Simulation summary

Formula	Case	Method	Remark	Isotropic ¹¹⁵In HFCC [MHz]	A_min(¹¹⁵In) (hyperfine principal value of smallest magnitude) [MHz]	¹¹⁵In A-tensor principal value (middle by absolute value) [MHz]	Principal ¹¹⁵In hyperfine coupling constant of greatest magnitude [MHz]
InGaZnO4 with an amorphous structure	In atom (neighbours O at 2.02, 2.07, 2.08 and 2.18 Å; nearest metal Ga at 2.98 Å; 1.85 Å from the defect) at an O vacancy holding one H (charge 0; as H on metal; the missing O was bonded to 2 In, 1 Ga and 1 Zn; nearest metals In at 1.9 Å, In at 2.1 Å, Zn at 2.2 Å, Ga at 3.3 Å and Ga at 3.4 Å)	LAK on r2SCAN geometries	not checked against measurements; a learned potential made the glass; it may ionize in a larger cell; the isotropic part lacks core polarization; this form is never the stable one in HSE06	327	298	303	380